Formula  Space group  Case  Method  Remark  Result  expt.
CaLa4Si3O13  P63  at 300 K  DFT (r2SCAN)  -  lattice thermal conductivity 1.8 W/(m K); isotopically pure lattice thermal conductivity 1.9 W/(m K); lattice thermal conductivity in 100 nm grains 1.5 W/(m K); lattice thermal diffusivity 0.83 mm²/s; isochoric heat capacity 2.21 MJ/(m³ K); heat capacity weighted anharmonic linewidth percent of frequency 2.8  CaLa4Si3O13 (P63/m): thermal conductivity 1.9 W/(m K) (single crystal, along c)
monoclinic CaBi$_4$S$_7$  #8  mobile electrons  HSE06 + spin-orbit coupling  -  Seebeck coefficient at 300 K (doping 1e+18 per cm³) -388 μV/K; Seebeck coefficient at 300 K (doping 1e+19 per cm³) -200 μV/K; Seebeck coefficient at 300 K (doping 1e+20 per cm³) -54 μV/K  -
orthorhombic Sr$_2$Rh$_5$B$_4$  #69  -  DFT (r2SCAN)  -  phonon energy below which half of the resistivity at 77 K lies 16 meV  -
MnSc2TiO6  P21/c  -  r2SCAN+U  has imaginary modes; without LO-TO splitting  highest zone-center phonon frequency 698 cm⁻¹  -